Computed values

| formula | system | theory | remark | core-level C 1s binding energy (from the vacuum level of the adsorbate-free surface, calibrated to one measured line) [eV] |
|---|---|---|---|---|
| α-cristobalite SiO2(101) with 2.4 OSiMe3 and 2.4 OH per nm² | C atom (in C3H6O; bonded to O and 2 C, and to C of the surface) of reacted acetone (turned into C4H9O (with CH3 from the slab, on Si)), coverage 0.61 per nm² | PBEsol ΔSCF on r²SCAN+rVV10 geometries | its lab check passed, but had no case like this; one of several forms of this termination; other products may be lower | 291.23 |